Computed values

[r2SCAN + transition-state theory with r2SCAN vibrations] TiSi [Pnma], exactly stoichiometric (remark: this method missed its lab check on diffusion in compounds; leaves out a mechanism that could be faster; a lower path may exist): Arrhenius pre-exponential term for net Ti transport diffusivity along [001], not tracer diffusivity = 9 cm²/s